First-principles data

| Formula | Case | Theory | Remark | Zn 1s XPS binding energy shift (initial-state approximation) referenced to the mean of all Zn sites in the defect-free film [eV] | Zn 1s binding energy shift without final-state effects, relative to the same atom in the absence of the defect [eV] |
|---|---|---|---|---|---|
| amorphous Ga-Zn oxide (Ga:Zn = 1:1) | Zn atom (bonded to 4 O; 2.52 Å from the defect) at interstitial H (charge -1; as a hydroxyl; nearest metals Zn at 2.2 Å, Zn at 2.3 Å, Zn at 2.4 Å, Zn at 2.5 Å and Zn at 2.8 Å) | r²SCAN | not checked against measurements; a learned potential made the glass; metals trap two of the electrons; includes a lasting rearrangement of the glass; without the cell's charged background, about 0.2 eV higher per unit of positive charge; with the core hole its sign may differ | 0.11 | -0.14 |